Calculated properties

Compound & System & Method & Remark & ¹⁷O quadrupole coupling C_Q (eQV_zz/h) [MHz] \\
\hline
a-InGaZnO$_{4}$ at a low density of 5.53 g/cm³ & O atom (bonded to 2 In and 1 Zn; to 3 In and 1 Zn without the defect; 2.65 Å from the defect) at an O vacancy (charge +2; the missing O was bonded to 2 In and 1 Ga; nearest metals In at 2.2 Å, Ga at 2.3 Å, In at 2.4 Å, In at 3.3 Å and Ga at 3.6 Å) & HSE06 on r2SCAN geometries & such values missed their lab check; a learned potential made the glass & 6.94 \\